Computed values

Within transition-state theory on r²SCAN+rVV10 (no better than guessing on published processes), the initial uptake of bis(cyclopentadienyl)dimethylhafnium after the inhibitor trimethoxy(propyl)silane (100 Pa; a layer with a one-molecule gap in each cell wherever it stays) on bare Cu(111) vs. a-SiO₂ (4.1 OH/nm²) (p_precursor = 10 Pa) (remark: this method missed its lab check on sticking probabilities; first steps on ideal surfaces, not a film's selectivity; one patch of a glass that a learned potential made; the limits are for a further step that takes 1 s or no time; the slab has a lower form; this approach missed its lab check on selectivity; uptake on Cu(111) may be too high) is found to have a lower limit of log10 of the uptake rate on Cu(111) over that on SiO2 (150 °C) of -7.4, a lower limit of log10 of the uptake rate on Cu(111) over that on SiO2 (250 °C) of -8.4, a lower limit of log10 of the uptake rate on Cu(111) over that on SiO2 (350 °C) of -7.6, a upper limit of log10 of the uptake rate on Cu(111) over that on SiO2 (150 °C) of -2.7, a upper limit of log10 of the uptake rate on Cu(111) over that on SiO2 (250 °C) of -3.2 and a upper limit of log10 of the uptake rate on Cu(111) over that on SiO2 (350 °C) of -3.3.